## InRh2Y2(010) surface (space group Immm), 11.6 Å slab
DFT (r2SCAN) results
work function: 3.66 eV

## AuZr8(100) surface (space group I4/mmm), 19.1 Å slab
BEEF-vdW results
work function: 3.57 eV

## SrAuGa2Sn (space group Imm2), (100) surface, 6.5 Å film
DFT-LDA results
work function: 3.82 eV

## Ta2Ni3Al (space group P63/mmc), (10-10) surface, 12.6 Å film
DFT (PBEsol) results
work function: 4.41 eV

## NiPt2Y3, (110) thin film, roughly 12 Å in thickness, a {110} face of the cubic parent, outermost platinum substituted with gold
hybrid DFT (HSE06) results
remark: doubtful
work function: 3.16 eV

## AgO3Se (space group P21/m), freestanding sheet, 2 ML
HSE03 results
work function: 6.12 eV

## CaCu2Mg2(001) surface (space group C2/m), 10.0 Å slab
DFT (r2SCAN) results
work function: 3.32 eV

## Cu6La2Sr(10-10) surface (space group P6/mmm), 6.4 Å slab
AM05 results
work function: 2.86 eV

## AlCo4W(10-10) surface (space group P-3m1), 8.0 Å slab
WC results
remark: doubtful
work function: 4.31 eV

## N2ScY(001) surface (space group I41/amd), 11.6 Å slab
DFT-LDA results
work function: 3.59 eV

## AlCMoTi(11-20) surface (space group P63mc), 7.5 Å slab
DFT (r2SCAN) results
work function: 3.62 eV

## SeTeZr (space group Cm), freestanding sheet, thickness 1 layer
rVV10 results
work function: 5.05 eV